Simulation summary

Si7C in Pm (at 7.5 GPa) was studied in DFT-r2SCAN, where its density of electronic states g(E) within roughly 0.2 eV on either side of the Fermi level equals 0.062 states/eV per atom. Within DFT-HSE06, PbSn2HgS4 in #10 is found to have a density of electronic states g(E) within roughly 0.2 eV on either side of the Fermi level of 0.076 states/eV per atom.